With PBEsol ΔSCF on r2SCAN+rVV10 geometries, we obtain for a surface Hf atom (bonded to 6 O, and to F of the adsorbate; 3.1 Å below the adsorbate-free surface's top heavy atom) beside intact adsorbed MoF6 on amorphous HfO2 with 6.7 OH per nm² (coverage 0.84 per nm²) (remark: its lab check passed, but had no case like this; one small patch, and a learned potential made the glass; partly dissociated, with a bond stretched by over 18%; its calibration, in a metal, may not carry over; a bond of the surface opens; less sure for a transition metal in a compound) a binding energy E_b of the hafnium 4f7/2 level with respect to the vacuum level of the surface without adsorbates (calibrated to one measured line) of 20.84 eV.